Calculated properties

amorphous HfO2 between Ru(0001) electrodes, Ru atom (bonded to 9 Ru at 2.54 to 2.75 Å and 1 Hf at 2.69 Å; in the electrode's outer plane) in a stack; LAK ΔSCF on r2SCAN geometries (remark: atoms' shifts narrowly missed their lab check; one small model of the interface; the stack has a lower, rebuilt form); Ru 3d binding-energy shift from gaseous RuO$_4$ (Fermi-level reference for the solid, vacuum-level reference for the gas) -15.76 eV; Ru 3d core-level shift relative to the mean binding energy inside the electrode -0.52 eV
the aqueous cleavage of the As-O bond of As(OH)2-OAs(OH)2 (a cluster model of the native oxide of a III-V compound of As) by OH⁻, 3 further explicit waters, etchant at 1 mol/L, associative path; PBE0-D3(BJ)/SMD//B3LYP-D4 (remark: this method missed its lab check); overall free-energy barrier ΔG‡ (25 °C, largest climb from the reactants or any earlier minimum) 61.0 kJ/mol; log10 of the Eyring rate constant per bond (s⁻¹) at 25 °C and 1 M etchant 2.1
amorphous-phase InGaZnO$_4$, In atom (bonded to 6 O; 2.44 Å from the defect) at interstitial H (charge +1; as a hydroxyl; nearest metals In at 2.4 Å, Zn at 2.5 Å, Zn at 2.6 Å, In at 2.6 Å and Ga at 2.7 Å); LAK on r2SCAN geometries (remark: such values missed their lab check, which had only other elements; a learned potential made the glass); C_Q(¹¹⁵In) -180 MHz
zinc-blende cadmium sulfide (space group F$\bar{4}$3m), point defect As$_{\mathrm{Cd}}$, best-case growth conditions for incorporation, μ_As = 0 eV and μ_Cd = -1.28 eV with the elemental standard states as zero; r2SCAN with HSE06 band edges (remark: not checked against measurements); E$_f$(q = +2, E$_F$ = E$_{VBM}$) -0.32 eV; E$_f$(q = +1, E$_F$ = E$_{VBM}$) 0.01 eV; formation energy with the Fermi level at midgap 1.06 eV
Cl at the coherent Ir(111)/Ru(0001) interface, areal solute density 1/0.77 nm⁻², commensurate 1:1 surface cells, θ = 0°, ε(Ru) = 0.5%, 0.5%; r2SCAN (remark: this method missed its lab check; an idealized interface, with no sites tried inside the Ru; the conductor would break within itself first); Rice-Wang change in work of separation per solute atom, solute on the Ru fracture surface (negative if embrittling) -6.37 eV; W$_{sep}$(segregated) − W$_{sep}$(clean), solute on the Ru free surface -1.33 J m-2
In,Ta co-doped antipolar orthorhombic Pbca HfO$_2$ with 3.12% In and 3.12% Ta on the cation sites, relaxed lattice parameters and positions (zero stress), one Hf$_{30}$InTaO$_{64}$ SQS, no configurational averaging; r2SCAN+rVV10; volume/cation 32.86 Å³
strained Si(001)-2x1:H (−3.0% in-plane, negative for compression), reaction H* + H* → H2(g) (recombinative desorption) at the two atoms of one dimer (Si-H and Si-H), in-plane supercell area 2.22 nm²; r2SCAN+rVV10; zero-point energy correction to the activation energy -0.10 eV; zero-point vibrational contribution to the energy of reaction to the separated products -0.16 eV
loss of one O atom from adsorbed HCOOH to the Mo(110) surface, leaving CHOH* and O*, at an oxygen precoverage of 10.7 atoms per nm², slab cell with a surface area of 1.12 nm²; rev-vdW-DF2 (remark: this method missed its lab check on clean surfaces' barriers; the layer has a lower arrangement that the search missed; the barrier may be far too high, as the path may not begin at the reactant's lowest pose; counts from the reactant's rearranged layer; the top may be too high, as its layer is in a higher form than the reactant's; any barrier to entering the layer is left out); TS energy vs. gas-phase reactant 0.02 eV
wurtzite GaN with Sc on 50% of the cation sites, stress-free, one quasi-random Ga24Sc24N48 cell; HSE06 (remark: this method missed its lab check); calculated band gap E$_g$ (counting any defect levels) 3.9 eV
amorphous Ga-Zn-O with Ga:Zn = 1:1, Ga atom (bonded to 5 O; 3.44 Å from the defect) at an O vacancy holding one H (charge -1; as H on metal; the missing O was bonded to 3 Ga; nearest metals Ga at 1.8 Å, Ga at 1.9 Å, Ga at 2.3 Å, Zn at 3.1 Å and Zn at 3.2 Å); LAK on r2SCAN geometries (remark: such values missed their lab check; a learned potential made the glass; metals trap two of the electrons, and in HSE06 such forms are almost never as stable as charge +1); ⁷¹Ga quadrupolar coupling constant C_Q 15.0 MHz
amorphous Ga-Zn-O with Ga:Zn = 1:5, O atom (neighbours Ga at 1.91 Å (which has 4 O), Zn at 2.02 Å (3 O), Zn at 2.04 Å (4 O), Zn at 2.10 Å (4 O); 3.43 Å from the defect) at an O vacancy (charge +1; the missing O was bonded to 1 Ga and 2 Zn; nearest metals Zn at 1.7 Å, Zn at 1.8 Å, Ga at 2.5 Å, Zn at 2.7 Å and Zn at 2.8 Å); r2SCAN (remark: not checked against measurements; a learned potential made the glass; this form is never the stable one in HSE06); contact hyperfine parameter for O-17 -45.1 MHz; principal ¹⁷O HFCC (smallest in magnitude) -36.8 MHz; intermediate-magnitude principal value of the ¹⁷O hyperfine tensor -36.8 MHz; principal value of A(¹⁷O) with the largest magnitude -61.7 MHz
interstitial H in amorphous In-Zn oxide (In:Zn = 1:2), charge -1, with H bonded to Zn at 1.81 Å, Zn at 1.90 Å, In at 1.97 Å, and 2.48 Å from the nearest O; r2SCAN (remark: a learned potential made the glass; this method's wavenumbers just missed their lab check); highest hydrogen mode frequency, harmonic 1305 cm⁻¹; Bader charge of H -0.48 e
HfCd (space group P4/nmm); r2SCAN + Boltzmann transport with electron-phonon scattering (remark: this method missed its lab check on Hall coefficients for a constant mean free path); ordinary Hall coefficient R$_0$ at 295 K in a weak field parallel to a (negative for electron-like carriers) 6.38 ×10⁻¹⁰ m³/C; low-field ordinary Hall coeff. (295 K, B ∥ c, n-type negative) 1.01 ×10⁻¹⁰ m³/C; direction-averaged initial slope dρ_H/dB of the ordinary Hall resistivity at 295 K (negative if electron-like) 4.59 ×10⁻¹⁰ m³/C; μ$_{Hall}$ (295 K, e-ph scattering only, from direction-averaged quantities) 22 cm²/(V s)
methyl-terminated OSG (SiCOH) with Me/Si ≈ 0.67 (Si$_{27}$C$_{18}$O$_{45}$H$_{54}$ cell), reaction Si-CH3 + CH3OH → Si-OCH3 + CH4 of one molecule with one Si-CH3 bond, one bond picked for low TS energy, initial length 1.83 Å, attacked Si coordination: 3 O + 1 C, leaving C coordination: 3 H + 1 Si (111°, 111°, 111° to the bond), values at the TS; r2SCAN+rVV10 (remark: the glass is a bond-switching model); imaginary frequency ν‡ with the rest of the glass network frozen 1088 cm⁻¹; d(Si–C) between the attacked and leaving atoms 2.20 angstrom; distance from the molecule-derived O to the attacked Si site 1.78 angstrom; separation between the incoming molecule's O and the transferred H 1.14 angstrom; distance d(C–H) between the leaving and transferred atoms 1.45 angstrom
gaseous SnH2Et, name: ethyldihydridotin; r2SCAN-D4//ωB97X-D3(BJ) (remark: not checked against measurements); vertical ionisation energy (VIE) 7.80 eV; adiabatic ionisation potential (AIP) 7.11 eV; EA_v 1.07 eV; adiabatic electron affinity E$_{ea}$ 1.71 eV; vertical detachment energy of the anion 2.05 eV
gas-phase ion-pair formation e⁻ + Se(NH2)(NEtMe) → Se(NEtMe)⁺ + NH2⁻ + e⁻; B2GP-PLYP-D3(BJ)//ωB97X-D3(BJ) (remark: not checked against measurements); 0 K thermochemical limit for the reaction 8.99 eV
α-alumina, point defect Cl$_{\mathrm{O}}$, in the q = +1 charge state; PBEsol; distance between Cl and its 2 nearest Al neighbours 2.13 angstrom; k$_{stretch}$(Cl–Al) for the 2 nearest Al atoms 10.6 eV/Å²; distance from Cl to each of its 3rd to 4th closest Al neighbors 2.26 angstrom; radial force constant per pair for the 3rd to 4th shortest Cl–Al distances 5.6 eV/Å²
copper at the coincidence-lattice interface of rhodium (111) with the titanium-terminated (111) face of TiN, 1.00 nm² of interface per solute atom, surface cell ratio 16:13, relative rotation 13.9°, residual TiN strain -0.4% / -0.4%; RPBE (remark: the same calculation in r2SCAN missed its lab check; an idealized interface, with no sites tried inside the TiN; the conductor would break within itself first); Rice-Wang change in work of separation per solute atom, solute on the TiN fracture surface (negative if embrittling) -0.18 eV
gas-phase reaction PH2(NMe2) → PH3 + MeN=CH2; ωB97M-V//PBE0-D3(BJ) (remark: not checked against measurements); single-step barrier height in enthalpy at 298 K 331.0 kJ/mol; one-step free-energy barrier, ΔG‡, at T = 298 K and p = 1 bar 332 kJ/mol; one-step free-energy barrier, ΔG‡, at T = 500 K and p = 1 bar 333 kJ/mol; one-step free-energy barrier, ΔG‡, at T = 700 K and p = 1 bar 334 kJ/mol
zircon-type hafnium silicate, point defect V$_{\mathrm{Hf}}$, charge +2, spin 1, about C2 symmetry, nucleus: Si with 4 O at 1.60 to 1.70 Å, 1.7 Å from the atom with the most spin, mean of 2 alike; HSE06 (remark: the state is in doubt); N↑ − N↓ in the atom's Voronoi cell -0.005 electrons; site-projected net spin of s character (PAW sphere) -0.004 electrons; p-orbital spin population in the atom's PAW sphere -0.009 electrons; d-orbital spin population in the atom's PAW sphere 0.002 electrons
gas-phase reaction Nb(OtBu)5 → Nb(OtBu)4 + OtBu; ωB97M-V//PBE0-D3(BJ) (remark: not checked against measurements); BDE at 298 K 352.5 kJ/mol; ΔG (298 K, 1 bar) 292 kJ/mol; ΔG (500 K, 1 bar) 250 kJ/mol; ΔG (700 K, 1 bar) 208 kJ/mol
an isolated pair of neutral Cu and I atoms, lowest electronic state found, spin-unrestricted; scalar-relativistic r2SCAN; 2M_S at R = 0.9 Å 0.00; 2M_S at R = 1 Å 0.00; 2M_S at R = 1.1 Å 0.00; 2M_S at R = 1.2 Å 0.00; 2M_S at R = 1.3 Å 0.00; 2M_S at R = 1.4 Å 0.00
surface reaction CHCHC(ads) → C$_2$H$_2$(ads) + C(ads) on Mo/N-terminated β-Mo$_2$N(001); harmonic transition-state theory on optB88-vdW//rev-vdW-DF2 (remark: the same calculation in rev-vdW-DF2 missed its lab check on barriers; the surface itself rearranges); base-10 logarithm of the forward reaction rate constant in s⁻¹ at 200 °C 5.3; base-10 logarithm of the forward reaction rate constant in s⁻¹ at 300 °C 6.6; base-10 logarithm of the forward reaction rate constant in s⁻¹ at 400 °C 7.5; 300 °C reverse rate constant per site at unit coverages, log10(k/s⁻¹) -2.7
F on O's site in amorphous In-Ga-Zn oxide (In:Ga:Zn = 1:3:6), at an O site originally bonded to Ga at 1.93 Å, Zn at 1.96 Å, Zn at 1.99 Å, Zn at 2.05 Å, Fermi level at the conduction band minimum, against ½F2 and ½O2; HSE06 (relaxed in HSE06) (remark: a learned potential made the glass; not checked against measurements; one site in one model); E^f (q = +1) -0.46 eV; E^f (q = -1) 1.15 eV